HSE predicts that MgTl2SiTe3Se (Cm) has an average volume per atom of 31.5 Å3/atom.